First-principles data

With PBEsol, we obtain for Rb2Pd3Se4 (Fddd) (+0.75% biaxial strain in the (001) plane) a longest distance from Se to its first shell of neighbours of 2.462 Å and a strain normal to the (001) plane of -0.846 %.
With PBEsol, we obtain for ordered Cd0.5Zn0.5Se (Cm) ((001)-plane biaxial strain: -2.4%) a longest distance from Se to its first shell of neighbours of 2.633 Å and a strain normal to the (001) plane of 2.563 %.
With PBEsol, we obtain for ordered Sn0.25Ge0.75S0.25Se0.75 (Pmm2) a longest distance from Se to its first shell of neighbours of 3.086 Å.
Calculations on Cr3MnSe4 (P2/m) (+3.6% strain applied along the [100] axis) with PBEsol yield a longest distance from Se to its first shell of neighbours of 2.585 Å and a mean transverse strain of -1.327 %.
Calculations on VSe (Cmcm) (+3% biaxial strain in the (001) plane) with PBEsol yield a longest distance from Se to its first shell of neighbours of 2.594 Å and a strain normal to the (001) plane of -3.400 %.
With r2SCAN+D3(BJ), we obtain for TiPt3SSe7 (Pm) (at 2 GPa) a longest distance from Se to its first shell of neighbours of 2.711 Å and a change in volume of -5.492 %.
With PBE+D3(BJ), we obtain for ordered MoSe1.75Te0.25 (Pm) ((001)-plane biaxial strain: +3%) a longest distance from Se to its first shell of neighbours of 2.555 Å and a strain normal to the (001) plane of -1.231 %.
With PBEsol, we obtain for TeSe5 (P1) (-1% strain applied along the [001] axis) a longest distance from Se to its first shell of neighbours of 2.644 Å and a mean transverse strain of 0.369 %.
Calculations on GeCSe4 (C2/m) (at 6 GPa) with PBEsol yield a longest distance from Se to its first shell of neighbours of 2.608 Å and a change in volume of -23.72 %.
With r2SCAN, we obtain for BiP3Se2Te4 (Imm2) (at 6 GPa) a longest distance from Se to its first shell of neighbours of 3.119 Å and a change in volume of -10.15 %.
Calculations on MnSe2O6 (P21/c) (+3% strain applied along the [001] axis) with r2SCAN yield a longest distance from Se to its first shell of neighbours of 1.740 Å and a mean transverse strain of -0.988 %.
Calculations on Cs3Bi7Se12 (Cm) (-1% strain applied along the [100] axis) with PBEsol yield a longest distance from Se to its first shell of neighbours of 3.185 Å and a mean transverse strain of 0.277 %.
Calculations on Sn2SSe3 (C2/m) (-1% biaxial strain in the (100) plane) with PBE+D3(BJ) yield a longest distance from Se to its first shell of neighbours of 2.719 Å and a strain normal to the (100) plane of 1.032 %.
With r2SCAN, we obtain for ordered CdS0.5Se0.25Te0.25 (Cm) ((001)-plane biaxial strain: -3%) a longest distance from Se to its first shell of neighbours of 2.682 Å and a strain normal to the (001) plane of 3.490 %.
With PBE, we obtain for ordered AlSe0.5S0.5 (Pmn21) (-0.8% strain applied along the [100] axis) a longest distance from Se to its first shell of neighbours of 2.466 Å and a mean transverse strain of 0.167 %.
Calculations on ordered WSe0.25S1.75 (Cm) ((100)-plane biaxial strain: -3%) with r2SCAN+D3(BJ) yield a longest distance from Se to its first shell of neighbours of 2.509 Å and a strain normal to the (100) plane of 1.204 %.
Calculations on ordered SnS1.5Se0.5 (Cm) ((100)-plane biaxial strain: -1.5%) with PBE+D3(BJ) yield a longest distance from Se to its first shell of neighbours of 2.682 Å and a strain normal to the (100) plane of 1.368 %.
With PBEsol, we obtain for ZnSeO3 (Pbca) (+1.5% strain applied along the [100] axis) a longest distance from Se to its first shell of neighbours of 1.755 Å and a mean transverse strain of -0.343 %.
Calculations on ordered Cd0.5Zn0.5Se0.5Te0.5 (Pmm2) ((001)-plane biaxial strain: -2%) with LDA yield a longest distance from Se to its first shell of neighbours of 2.596 Å and a strain normal to the (001) plane of 2.540 %.
With r2SCAN+rVV10, we obtain for orthorhombic GeSe (+0.75% strain applied along the [001] axis) a longest distance from Se to its first shell of neighbours of 2.560 Å and a mean transverse strain of -0.204 %.
With r2SCAN, we obtain for Ge4SeTe3 (C2/m) (at 2 GPa) a longest distance from Se to its first shell of neighbours of 2.841 Å and a change in volume of -3.307 %.
Calculations on In6Se7 (P21/m) (+1% strain applied along the [100] axis) with r2SCAN yield a longest distance from Se to its first shell of neighbours of 3.155 Å and a mean transverse strain of -0.296 %.
Calculations on TaMoSe4 (P2/m) (at 1 GPa) with rev-vdW-DF2 yield a longest distance from Se to its first shell of neighbours of 2.589 Å and a change in volume of -2.284 %.
With PBE+D3(BJ), we obtain for TaW2MoSe8 (Pmm2) a longest distance from Se to its first shell of neighbours of 2.579 Å.
Calculations on W2MoS3Se3 (Cm) ((001)-plane biaxial strain: +0.8%) with PBE+D3(BJ) yield a longest distance from Se to its first shell of neighbours of 2.534 Å and a strain normal to the (001) plane of -0.214 %.
Calculations on W3MoSe4Te4 (Pm) (+1.2% uniaxial strain along [100]) with rev-vdW-DF2 yield a longest distance from Se to its first shell of neighbours of 2.563 Å and a mean transverse strain of -0.256 %.
With PBE+D3(BJ), we obtain for ordered NbReSe3.5Te0.5 (Pm) ((001)-plane biaxial strain: -1.5%) a longest distance from Se to its first shell of neighbours of 2.598 Å and a strain normal to the (001) plane of 0.735 %.
Calculations on ordered Sn0.125Ge0.875Se (Cm) ((001)-plane biaxial strain: +2.4%) with r2SCAN+rVV10 yield a longest distance from Se to its first shell of neighbours of 2.775 Å and a strain normal to the (001) plane of -1.196 %.
With PBE+D3(BJ), we obtain for TaWSe4 (Pmmn) a longest distance from Se to its first shell of neighbours of 2.593 Å.
With PBEsol, we obtain for Cu3TaSe2S2 (Cmm2) a longest distance from Se to its first shell of neighbours of 2.463 Å.
With PBE+D3(BJ), we obtain for ordered HfS0.25Se1.75 (Cm) ((100)-plane biaxial strain: -2.4%) a longest distance from Se to its first shell of neighbours of 2.664 Å and a strain normal to the (100) plane of 0.887 %.
Calculations on CuGaSSe (Cc) ((100)-plane biaxial strain: -1.2%) with PBE yield a longest distance from Se to its first shell of neighbours of 2.460 Å and a strain normal to the (100) plane of 0.810 %.